First-principles data

Crystal  Space group  Theory  Remark  E_form [eV per atom]  measured
CsTlCu2Br3Cl  P1  LDA  doubtful: it includes the strain energy of another functional's geometry  -0.93  -
BaCa  P63/mmc  MS-B86bl  -  0.05  -
MgIn2Te4  I4/m  PET-OMAD-S (machine-learned potential)  -  -0.37  -
pseudobrookite-type Al2TiO5  -  rev-vdW-DF2  doubtful: it includes the strain energy of another functional's geometry  -3.24  formation enthalpy = -2607.1 kJ/mol (rhomb, 298 K)
Ca3Ag  P-6m2  r2SCAN+D3(BJ)  -  -0.04  -
YRu2P2  I4/mmm  r2SCAN+rVV10  doubtful: it includes the strain energy of another functional's geometry  -1.15  -
vacancy-ordered double perovskite Cs2HfBr6  -  PET-MAD-S 1.6 (machine-learned potential)  -  -2.05  formation enthalpy = -1793 kJ/mol (298 K)
Rb2TlInTe2  Pm  GAM  -  -0.52  -
Na2HgS2  I4/mmm  PBEsol  -  -0.77  -
TiMnRu2  P4/mmm  RPA@PBEsol  doubtful: it includes the strain energy of another functional's geometry  -0.44  -
Al7As4Sb3  R3m  AM05  doubtful: it includes the strain energy of another functional's geometry  -0.23  -
Mg4CdZnO6  C2/m  r2SCAN+D3(BJ)-ATM  -  -2.45  -
TiMoN  P4/nmm  optB86b-vdW  -  -1.20  -
Sr2CaAu3Si6  C2/m  PBEsol  -  -0.39  -
Mo2RuAl9  P312  PET-MAD-S 1.6 (machine-learned potential)  -  -0.26  -
GaAl3P3Sb  Cm  r2SCAN+SOC  -  -0.50  -
Cu2ScAlS3Se  P1  HSE06  -  -1.13  -
NaIF6  R-3  PBEsol  -  -1.90  -
AgBO2  I-42d  r2SCAN+rVV10  -  -1.63  -
TiVI6  P-31m  r2SCAN+D3(BJ)  not the ground state  -1.12  -
Hf3Si4C7  R3m  AM05  doubtful: it includes the strain energy of another functional's geometry  -0.05  -
BaIrNiCu  R3m  MACE-MPA-0 (machine-learned potential)  -  -0.09  -
Au3Ag2  Immm  PBEsol  -  -0.05  -
Ca2AuAl7  P-4m2  r2SCAN  -  -0.35  -